DFT results

Q: What does DD-RSH-CAM give for a neutral Ge antisite on the C site (site 2 of 2) in Ge3Si2C3 [Fmm2, #42] (40 atoms/cell)?
A: The calculated largest energy gap near the Fermi level is 0.925 eV and the calculated HOMO-LUMO energy gap ΔEHL is 0.925 eV.

Task: estimate the HSE06+D3 result for an As dopant on a S site (2-fold site) in orthorhombic Sb2S3 (1/24 substitution).
Answer: a-axis length 11.57 Å, unit-cell parameter b 3.820 Å, length of lattice vector c 11.26 Å, average distance from the dopant site to its 2 nearest neighbors 2.668 Å and relative change in mean atomic volume 0.679 %

Task: estimate the DFT-HSE06 result for a La2LuScO6(11-20) slab [P-6m2, #187] (5.6-Å-thick slab).
Answer: mean nearest-neighbor separation 2.116 Å, slab thickness d between the centres of the outermost atoms 3.794 Å and shortest nearest-neighbor distance 1.962 Å

Task: estimate the SevenNet-0 (machine-learned potential) result for K2HOCl [P21/m].
Answer: lowest q = 0 optical phonon frequency ν_opt (minus sign if imaginary) 56.13 cm-1

Q: What does PET-MAD-S 1.6 (machine-learned potential) give for Si4CGe3 [P-4m2, #115]?
A: The average volume per atom is 18.1 Å^3/atom.

Task: estimate the DFT-r2SCAN result for a Mo dopant on a Ni site in delta-Al3Ni2 (1/12 substitution).
Answer: DOS near EF (about ±0.4 eV) 0.359 states/eV per atom

Task: estimate the HSE12s+SOC result for a LaCu2InO4(11-20) slab [P-3m1, #164] (5.4-Å-thick slab).
Answer: calculated smallest valence-to-conduction band gap at the same k-point 1.886 eV

Task: estimate the WC result for Zr2TiSiO8 [Pm, #6] (remark: doubtful).
Answer: effective mass of electrons 4.40 m0

Task: estimate the DFT-HSE06 result for Se substituting for Te in Rb2Cu2HfTe4 [C222] (1 in 16).
Answer: substitution energy E_sub -0.51 eV

Task: estimate the DFT-HSE06 result for YScCS [P63mc, #186].
Answer: calculated bandgap energy 0.59 eV

Q: What does DFT-HSE06 give for a PdPtGe(100) slab [P4/nmm, #129] (7.7-Å-thick slab)?
A: The vacuum work function is 4.68 eV.

Q: What does DFT-r2SCAN give for the (100) surface of Cs2Te3 [Immm] (4.4 Å film)?
A: The electron affinity χ is 2.33 eV.